When ScCl3* on Al/Sc-terminated Al3Sc(111) precovered with 16.4 Al*/nm² (slab area 1.16 × 10⁻¹⁴ cm² per cell) is calculated with r2SCAN+rVV10//rev-vdW-DF2 (remark: the same calculation in rev-vdW-DF2 missed its lab check on clean surfaces; the surface itself rearranges), the E_ads (negative if bound) is -2.67 eV and the ΔΔE_ads vs. clean surface (positive = weaker binding) is 0.45 eV.

We ran r2SCAN ΔSCF on r2SCAN+rVV10 geometries on a surface Co atom (bonded to 9 Co, and to Al of the adsorbate; level with the adsorbate-free surface's top heavy atom; one of 3 alike) beside reacted AlMe2Cl (split into CH3Al (on Co), CH3 (on Co) and Cl (on Co)) on clean Co(0001) surface (adsorbed at an areal density of 1.19/nm²) (remark: its lab check passed, but had no case like this; its calibration, in a metal, may not carry over; other products may be lower; about the mean of a spin-split line) and found that its Co 2p3/2 core-electron binding energy (CEBE) from EF on a scale anchored to one measured line is 778.37 eV.

When the etch step (*Ge)(*Si)(*SiCl)GeCl + Cl2(g) → (*Si)(*SiCl)GeCl2 + *GeCl (Cl2 breaking the Ge-Ge back bond) on Si0.5Ge0.5(100)(2×1) with two Cl per dimer (one on each atom) (at the Ge that starts bonded to Cl at 2.16, Si at 2.40, Si at 2.47 and Ge at 2.44 Å, whose 2.44 Å bond breaks, 1.22 nm² cell) is calculated with HSE06-D3(BJ)//r2SCAN+rVV10 (remark: not checked against measurements; one random arrangement of the alloy), the adsorption energy E_ads before reaction (negative = exothermic) is -0.20 eV and the ΔE (separated reactants → product) is -1.20 eV.

We ran scalar-relativistic PBE0 on the Cu–As pair (neutral atoms, isolated) (most stable electronic state found within the spin-unrestricted approach) (remark: unlike r2SCAN's) and found that its net unpaired electron count at an internuclear distance of 0.45 Å is 2.